Simulation summary

Compound, Space group, Theory, Electric field gradient V_zz at Te [×10²¹ V/m²], Te-site field-gradient asymmetry parameter, Electric field gradient V_zz at O [×10²¹ V/m²], O-site field-gradient asymmetry parameter, Absolute value of the nuclear quadrupole coupling constant of oxygen [MHz], Highest O NQR frequency [MHz]
Mg1 O6 Sn1 Te1, #163, DFT (r2SCAN), 0.87, 0.00, 13.1, 0.69, 8.14, 2.26